DFT results

When SiO2 (P6_222, No. 180) is calculated with PBEsol, the energy relative to the C2/c structure is -7.94 meV/atom.